Simulation summary

Q: What does dielectric-dependent range-separated hybrid r2SCAN give for substitutional Pb on the S site in freestanding 2H-WS₂ monolayer (remark: such values missed their lab check)?
A: The (0/-1) CTL above the VBM is 2.03 eV, the (0/-1) CTL below the CBM is 0.90 eV, the charge-state transition energy E(0/-1) on the absolute vacuum scale is -4.40 eV, the (-1/-2) CTL above the VBM is 3.07 eV, the (-1/-2) CTL below the CBM is -0.14 eV and the charge-state transition energy E(-1/-2) on the absolute vacuum scale is -3.36 eV.

Task: estimate the DD-RSH-CAM result for a zirconium atom occupying an aluminum lattice site in ordered Ga₀.₁₂₅Al₀.₈₇₅N (space group Cm) (ordered-alloy cell, site 4b, N coordination number 4, mean interatomic distance to these N atoms 1.89 Å) (remark: less sure for a partly filled d or f shell; a lower state may be missing; a charge may not be stable; this method missed its lab check).
Answer: (0/-1) CTL above the VBM 5.78 eV and (0/-1) CTL below the CBM 0.21 eV

Q: What does HSE06 give for hydrogen at an interstitial site in 4H-SiC (remark: a lower state may be missing; the host's gap may be too narrow)?
A: The (+1/-1) CTL above the VBM is 1.77 eV and the (+1/-1) CTL below the CBM is 1.37 eV.

Q: What does r²SCAN give for a defect pair of oxygen at an interstitial site and hydrogen at an interstitial site in Si (most stable geometry for each charge state)?
A: The (+1/-1) CTL above the VBM is 0.47 eV, the rate of change with pressure of ET − EV for the (+1/-1) level is -16 meV/GPa and the pressure coefficient of EC − ε(+1/-1) is -1 meV/GPa.

Q: What does dielectric-dependent range-separated hybrid r2SCAN give for Br on Se's site in free-standing monolayer InSe (remark: depends on the cell's size; such values missed their lab check)?
A: The (0/-1) CTL above the VBM is 2.38 eV, the (0/-1) CTL below the CBM is 0.80 eV and the charge-state transition energy E(0/-1) on the absolute vacuum scale is -4.57 eV.

Q: What does DD-RSH-CAM + a hydrogenic model with r2SCAN's band mass give for a hydrogen atom occupying a tellurium lattice site in α-GeTe (space group R3m) (remark: spin-orbit coupling matters here, and is left out; this method missed its lab check)?
A: The (0/-1) CTL above the VBM is 0.00 eV and the (0/-1) CTL below the CBM is 0.55 eV.

Q: What does r2SCAN+rVV10 with HSE06 band edges give for titanium at an interstitial site in hexagonal BN (remark: a lower state may be missing; less sure for a partly filled d or f shell; the host's gap may be too narrow)?
A: The (+1/0) CTL above the VBM is 3.88 eV, the (+1/0) CTL below the CBM is 1.63 eV, the (0/-1) CTL above the VBM is 4.73 eV and the (0/-1) CTL below the CBM is 0.79 eV.

Task: estimate the PBEsol on r2SCAN geometries result for an extra Mo atom in amorphous SiBCN with 8% H (mean over cells' lowest sites) (remark: not checked against measurements; the glass is a bond-switching model; the guest binds to a flaw of the glass in some cells; this method may prefer other sites).
Answer: (+1/0) CTL above the VBM 0.28 eV

Q: What does r2SCAN with HSE06 band edges + a hydrogenic model with r2SCAN's band mass give for zinc at an interstitial site in α-Ga₂O₃ (remark: a lower state may be missing; the host's gap may be too narrow)?
A: The (+2/+1) CTL above the VBM is 4.57 eV, the (+2/+1) CTL below the CBM is 0.07 eV, the (+1/0) CTL above the VBM is 4.62 eV and the (+1/0) CTL below the CBM is 0.02 eV.

Task: estimate the HISS result for Sn on In's site next to a vacancy of O in InGaZnO4 (space group P2/m) (with its cations ordered, on the In site with 6 O neighbours at a mean 2.19 Å and the O site with 3 In + 1 Zn neighbours at a mean 2.12 Å, net spin 1 μB at charge +2 and 0 μB at charge +1) (remark: one charge is never the lowest (negative U); the pair isn't bound at some charges; this method missed its lab check).
Answer: (+2/+1) CTL above the VBM 2.60 eV and (+2/+1) CTL below the CBM 1.45 eV

Q: What does r2SCAN with HSE06 band edges give for Hf on Si's site in Si2ON2 (space group Cmc21) (remark: spin-orbit coupling matters here, and is left out; less sure for a partly filled d or f shell; the host's gap may be too narrow)?
A: The (0/-2) CTL above the VBM is 5.47 eV and the (0/-2) CTL below the CBM is 1.15 eV.

Task: estimate the DD-RSH-CAM result for fluorine at an interstitial site in GaSb (remark: an unsure finite-size correction; a lower state may be missing; spin-orbit coupling matters here, and is left out; this method missed its lab check).
Answer: (+1/-1) CTL above the VBM 0.13 eV and (+1/-1) CTL below the CBM 0.89 eV

Q: What does r2SCAN+rVV10 give for substitutional C on the Se site in freestanding 2H-WSe₂ monolayer (remark: such values missed their lab check)?
A: The (0/-1) CTL above the VBM is 1.10 eV, the (0/-1) CTL below the CBM is 0.60 eV, the charge-state transition energy E(0/-1) on the absolute vacuum scale is -4.25 eV, the (-1/-2) CTL above the VBM is 2.18 eV, the (-1/-2) CTL below the CBM is -0.48 eV and the charge-state transition energy E(-1/-2) on the absolute vacuum scale is -3.16 eV.

Q: What does HSE06 give for a nickel atom occupying a lanthanum lattice site in hexagonal La₂O₃ (space group P-3m1) (remark: less sure for a partly filled d or f shell; r2SCAN misplaces the host's 4f levels; the host's gap may be too narrow; this method missed its lab check)?
A: The (+2/0) CTL above the VBM is 1.29 eV, the (+2/0) CTL below the CBM is 3.98 eV, the (0/-1) CTL above the VBM is 1.46 eV, the (0/-1) CTL below the CBM is 3.82 eV, the (-1/-2) CTL above the VBM is 3.50 eV and the (-1/-2) CTL below the CBM is 1.78 eV.

Task: estimate the r2SCAN+rVV10 with HSE06 band edges + a hydrogenic model with r2SCAN's band mass result for Pb on In's site in zinc-blende InAs (space group F-43m) (remark: spin-orbit coupling matters here, and is left out; this method missed its lab check).
Answer: (+1/0) CTL above the VBM 0.42 eV and (+1/0) CTL below the CBM 0.00 eV

Task: estimate the r2SCAN+rVV10 + SOC result for O₂_Te defect in free-standing single-layer 2H-MoTe₂ (remark: such values missed their lab check).
Answer: (+1/0) CTL above the VBM -0.27 eV, (+1/0) CTL below the CBM 1.31 eV, charge-state transition energy E(+1/0) on the absolute vacuum scale -5.22 eV, (0/-1) CTL above the VBM 1.13 eV, (0/-1) CTL below the CBM -0.09 eV and charge-state transition energy E(0/-1) on the absolute vacuum scale -3.82 eV